r²SCAN predicts that the scandium iron antimonide Sc4FeSb (C2/c) has a Curie point Tc of 277 K, a T_MFA of 571 K, a θCW of 571 K and a spin-wave bandwidth of 236 meV.